{"formula": "tetragonal Ba5Sb3H", "sg": "I4/mcm, no. 140", "xc": "r2SCAN+rVV10", "mean Bader charge (Ba) [e]": 1.27, "mean Bader charge (Sb) [e]": -1.87, "mean Bader charge (H) [e]": -0.76}
{"formula": "tetragonal Zr4TaIn3", "sg": "I4/mmm, no. 139", "xc": "r2SCAN", "mean Bader charge (Zr) [e]": 0.98, "mean Bader charge (Ta) [e]": -0.93, "mean Bader charge (In) [e]": -1.00}